* Y3(BO3)S3 (space group P-1, no. 2): r2SCAN meta-GGA rms displacement along one axis at 0 K (Y) 0.038 Å, rms displacement along one axis at 0 K (B) 0.053 Å, rms displacement along one axis at 0 K (O) 0.058 Å, rms displacement along one axis at 0 K (S) 0.049 Å
* Zr3O (space group R32, no. 155): r2SCAN meta-GGA rms displacement along one axis at 0 K (Zr) 0.035 Å, rms displacement along one axis at 0 K (O) 0.053 Å